{"compound": "Ba8In4NSr", "space_group": "I4/m, #87", "method": "r2SCAN", "absolute value of eQV_zz/h at the indium nucleus [MHz]": 55.5, "highest In NQR frequency [MHz]": 9.25, "Vzz(N) [×10²¹ V/m²]": 3.19, "asymmetry parameter of the electric field gradient at N": 0.00, "absolute value of eQV_zz/h at the nitrogen nucleus [MHz]": 1.58, "highest N NQR frequency [MHz]": 1.18}
{"compound": "AuZnZr", "space_group": "P63/mmc, #194", "method": "r2SCAN", "absolute value of eQV_zz/h at the gold nucleus [MHz]": 370, "highest Au NQR frequency [MHz]": 185}
{"compound": "AuIn2Zr", "space_group": "P4/mmm, #123", "method": "r2SCAN", "absolute value of eQV_zz/h at the gold nucleus [MHz]": 242, "highest Au NQR frequency [MHz]": 121}
{"compound": "Br4Cs2O2Os", "space_group": "I4/mmm, #139", "method": "r2SCAN+rVV10", "absolute value of eQV_zz/h at the osmium nucleus [MHz]": 1514, "highest Os NQR frequency [MHz]": 757}
{"compound": "CIrV2", "space_group": "P63/mmc, #194", "method": "r2SCAN", "absolute value of eQV_zz/h at the iridium nucleus [MHz]": 282, "highest Ir NQR frequency [MHz]": 141}
{"compound": "Al4Au4Ba", "space_group": "P42/nmc, #137", "method": "r2SCAN", "absolute value of eQV_zz/h at the gold nucleus [MHz]": 221, "highest Au NQR frequency [MHz]": 111}
{"compound": "AuGe3Ir4La2", "space_group": "P-4m2, #115", "method": "r2SCAN", "absolute value of eQV_zz/h at the gold nucleus [MHz]": 40.0, "highest Au NQR frequency [MHz]": 20.0}
{"compound": "GeInLa4", "space_group": "C2/c, #15", "method": "r2SCAN", "absolute value of eQV_zz/h at the germanium nucleus [MHz]": 59.9, "highest Ge NQR frequency [MHz]": 9.97}
{"compound": "IrTiZn", "space_group": "Cmcm, #63", "method": "r2SCAN", "absolute value of eQV_zz/h at the iridium nucleus [MHz]": 101, "highest Ir NQR frequency [MHz]": 51.1}
{"compound": "B2CaCoIr", "space_group": "I-4m2, #119", "method": "r2SCAN", "absolute value of eQV_zz/h at the cobalt nucleus [MHz]": 1.52, "highest Co NQR frequency [MHz]": 0.327, "Vzz(Ir) [×10²¹ V/m²]": 35.0, "asymmetry parameter of the electric field gradient at Ir": 0.00, "absolute value of eQV_zz/h at the iridium nucleus [MHz]": 690, "highest Ir NQR frequency [MHz]": 345}
{"compound": "CuAuZn2", "space_group": "Pmmn", "method": "r2SCAN", "absolute value of eQV_zz/h at the gold nucleus [MHz]": 33.5, "highest Au NQR frequency [MHz]": 16.7}
{"compound": "Ba8CuPd3", "space_group": "R-3m, #166", "method": "r2SCAN+rVV10", "absolute value of eQV_zz/h at the copper nucleus [MHz]": 5.81, "highest Cu NQR frequency [MHz]": 2.91}
{"compound": "H13LiMg4Os2", "space_group": "P63/mmc, #194", "method": "r2SCAN", "absolute value of eQV_zz/h at the osmium nucleus [MHz]": 1.77, "highest Os NQR frequency [MHz]": 0.887}
{"compound": "ScIr2O6", "space_group": "P-31m", "method": "r2SCAN", "absolute value of eQV_zz/h at the iridium nucleus [MHz]": 150, "highest Ir NQR frequency [MHz]": 74.9}
{"compound": "Cd2Cs2HgSe4", "space_group": "C2/m, #12", "method": "r2SCAN+rVV10", "absolute value of eQV_zz/h at the mercury nucleus [MHz]": 423, "highest Hg NQR frequency [MHz]": 212}
{"compound": "AsHfOs", "space_group": "P-62m, #189", "method": "r2SCAN", "absolute value of eQV_zz/h at the osmium nucleus [MHz]": 50.1, "highest Os NQR frequency [MHz]": 27.4}